Computed values

thallium indium selenide (R3m, no. 160), temperature: 600, carriers: electrons, doping: 19
functional: derived from strained cells' stresses (r2SCAN+rVV10)
longitudinal elastic wave velocity v$_l$: 3.2 km/s

CaCd2Sb2 (P-3m1)
functional: derived from strained cells' stresses (r2SCAN+rVV10)
longitudinal elastic wave velocity v$_l$: 3.6 km/s

In1 Sc1 Se2 (R$\bar{3}$m, no. 166), temperature: 600, bands: hse06, carriers: electrons, doping: 19
functional: derived from strained cells' stresses (r2SCAN+rVV10)
longitudinal elastic wave velocity v$_l$: 4.0 km/s

AgErTe2 (P-421m)
functional: derived from strained cells' stresses (PBEsol)
longitudinal elastic wave velocity v$_l$: 3.2 km/s